Computed values

SrTa$_2$O$_6$ (strontium metatantalate) (P4/mmm, tetragonal) was studied in r²SCAN, where its onset of strong absorption (10 per μm) equals 3.902 eV, its reflectance at 589 nm equals 14.95 %, its refractive index at 589 nm equals 2.260, its extinction coefficient at 589 nm equals 0.000, its refractive index at 193 nm equals 2.141 and its extinction coefficient at 193 nm equals 1.670.

SrGd$_2$NiO$_5$ (Immm, orthorhombic) was studied in rigid-ion Morse (force field) (remark: without LO-TO splitting), where its top optical phonon equals 814 cm-1.

Y3Ge7 (Cmmm) (+2.4% biaxial strain in the (001) plane) was studied in r²SCAN, where its lattice constant a equals 4.101 Å, its lattice constant b equals 25.61 Å, its lattice constant c equals 4.038 Å, its density equals 6.071 g/cm³, its mean distance to the nearest neighbour equals 2.851 Å and its shortest distance from Ge to its first shell of neighbours equals 2.586 Å.

CsRbLi$_2$Br$_4$ (Imm2, orthorhombic) (sheared by +2.4% between the [100] and [010] axes) was studied in GGA-PBEsol, where its mean electron mass equals 0.37 m_e.

Within GGA-PBEsol, CdMnS2 (Cm) (+1% biaxial strain in the (100) plane) is found to have a mean electron mass of 0.25 m_e.

Within HSE06+D3, C$_4$H$_8$N$_3$O$_4$P (P1, triclinic) is found to have a computed smallest direct gap of 4.698 eV.

Mg3Nb2O8 (C2/m) was studied in GGA-PBEsol, where its volume equals 11.8 Å³/atom.

Within r²SCAN, La$_2$FeIr$_4$Ge$_3$ (P$\bar{4}$m2, tetragonal) (remark: not the ground state) is found to have a transverse speed of sound in a polycrystal of 2.191 km/s and an elastic Debye temperature of 277.0 K.

Ga4AlAs5 (I-4) was studied in r²SCAN, where its hole mass (harmonic mean over directions) equals 0.152 m_e.

C6H16Cu2N2O12 (P-1) (at 1 GPa) was studied in r2SCAN+D3(BJ) (remark: doubtful: two programs disagree under rVV10), where its lattice constant a equals 6.603 Å, its lattice constant c equals 7.731 Å and its change in volume equals -5.018 %.

Within PET-OMat-S (machine-learned potential), Y$_4$TiP$_5$ (I4/m, tetragonal) is found to have a volume of 21.2 Å³/atom.

CoRu$_2$Sb (Fm$\bar{3}$m, cubic) (+1% (111) biaxial strain) was studied in v2-sregTM, where its density of states within about 0.2 eV of the Fermi level equals 0.654 states/eV per atom, its mean Fermi velocity equals 3.044 10⁵ m/s, its spin polarisation near the Fermi level equals 66.78 % and its largest spin moment on one atom equals 1.734 μB.

Within PBEsol+D3(BJ), SnZn$_3$S$_2$Se$_2$ (Cmm2, orthorhombic) (remark: doubtful: it relaxed to a cell whose proportions differ from the given one's by over 8%) is found to have an energy of formation of -0.56 eV/atom.

LaCoGe (P4/nmm) was studied in r²SCAN (remark: doubtful: it relaxed to a cell whose proportions differ from the given one's by over 8%), where its net moment equals 0.47 μB/atom.

Within r²SCAN, La$_2$GaAl$_2$Sn (P$\bar{6}$m2, hexagonal) (P$\bar{6}$m2-type order, 62% pairs of dissimilar atoms) is found to have a density of 5.596 g/cm³, a mean distance to the nearest neighbour of 2.810 Å, a lattice constant a of 8.900 Å and a lattice constant c of 9.000 Å.

Within PET-OMAD-S+D3(BJ) (machine-learned potential), In$_2$Ga$_2$SSe$_3$ (Pm, monoclinic) (-1.2% (001) biaxial strain) is found to have a volume of 23.9 Å³/atom.

Within PET-OMat-S (machine-learned potential), Rh$_3$CuAl$_4$ (Pmmm, orthorhombic) is found to have a lowest optical phonon at the zone centre (negative if imaginary) of 45.45 cm⁻¹.

Within GGA-PBEsol, AgRbLi$_2$Te$_2$ (P4mm, tetragonal) is found to have a lowest optical phonon at the zone centre (negative if imaginary) of 45.58 cm⁻¹.

HfGaB$_4$ (Immm, orthorhombic) was studied in GGA-PBEsol, where its volume equals 9.7 Å³/atom.

Within r²SCAN, Ba2N (R-3m) (remark: doubtful: it includes the strain energy of another functional's geometry) is found to have an energy of formation of -0.59 eV/atom.

Pb$_3$CdS$_4$ (P$\bar{4}$3m, cubic) was studied in r²SCAN, where its volume equals 33.1 Å³/atom.

MgBeZn2Se4 (Ama2) was studied in r²SCAN, where its volume equals 22.0 Å³/atom.

AgCuAu2Sn2 (Immm) (-1% uniaxial strain along [100]) was studied in r²SCAN, where its density of states within about 0.2 eV of the Fermi level equals 0.317 states/eV per atom, its energy relative to the unstrained cell equals 0.438 meV/atom and its uniaxial stress, positive in tension equals -0.567 GPa.

Within r²SCAN, Ta$_3$Co$_2$Cu$_3$ (P$\bar{6}$2m, hexagonal) is found to have a density of 12.61 g/cm³, a mean distance to the nearest neighbour of 2.513 Å, a lattice constant a of 6.476 Å, a lattice constant c of 3.087 Å and a mean distance from the Ta site to its 12 nearest neighbours of 2.736 Å.